{"formula": "chlorine-on-oxygen substitutional defect in InGaZnO₄ (amorphous)", "case": "where the removed O had bonds to Ga (1.90 Å), Zn (2.13 Å) and In (2.18 and 2.25 Å)", "xc": "HSE06", "remark": "a learned potential made the glass; not checked against measurements; one site in one model; includes a lasting rearrangement of the glass", "reaction energy of filling the O vacancy (negative if favourable) (from ½Cl2, charge 0 when empty and +1 when filled, Fermi level at the conduction band minimum) [eV]": -2.13, "reaction energy of filling the O vacancy (negative if favourable) (from ½Cl2, charge +2 when empty and +1 when filled, Fermi level at the conduction band minimum) [eV]": -2.24}
{"formula": "F_O in amorphous In-Ga-Zn-O (In:Ga:Zn = 1:1:2)", "case": "O site originally coordinated by Ga (1.90 Å), two Zn (2.08 and 2.25 Å) and In (2.09 Å)", "xc": "HSE06", "remark": "a learned potential made the glass; not checked against measurements; one site in one model; includes a lasting rearrangement of the glass", "reaction energy of filling the O vacancy (negative if favourable) (from ½F2, charge 0 when empty and +1 when filled, Fermi level at the conduction band minimum) [eV]": -3.53, "reaction energy of filling the O vacancy (negative if favourable) (from ½F2, charge +2 when empty and +1 when filled, Fermi level at the conduction band minimum) [eV]": -3.75}
{"formula": "substitutional Cl on the O site in amorphous Ga-Zn-O (Ga:Zn = 2:1)", "case": "at the position of a host O atom formerly bound to Ga (1.84 Å), Ga (1.86 Å) and Ga (1.87 Å)", "xc": "HISS", "remark": "a learned potential made the glass; not checked against measurements; one site in one model", "reaction energy of filling the O vacancy (negative if favourable) (from ½Cl2, charge 0 when empty and +1 when filled, Fermi level at the conduction band minimum) [eV]": -0.50, "reaction energy of filling the O vacancy (negative if favourable) (from ½Cl2, charge +2 when empty and +1 when filled, Fermi level at the conduction band minimum) [eV]": -2.94}
{"formula": "substitutional F on the O site in amorphous In-Ga-O (In:Ga = 1:5)", "case": "at an O site with original bond lengths of 1.91, 2.06 and 2.07 Å (Ga–O) and 2.33 Å (In–O)", "xc": "DD-PBE0", "remark": "a learned potential made the glass; not checked against measurements; one site in one model", "reaction energy of filling the O vacancy (negative if favourable) (from ½F2, charge 0 when empty and +1 when filled, Fermi level at the conduction band minimum) [eV]": -4.00, "reaction energy of filling the O vacancy (negative if favourable) (from ½F2, charge +2 when empty and +1 when filled, Fermi level at the conduction band minimum) [eV]": -5.33}